DFT results

* Co4MoTa (space group F-43m): DFT (PBEsol) density of states within about 0.4 eV of the Fermi level 1.620 states/eV per atom
* ZrTiCu2 (space group Cm), Co substituting for Cu (site 1 of 3), 1 in 12: r2SCAN meta-GGA density of states within about 0.4 eV of the Fermi level 0.928 states/eV per atom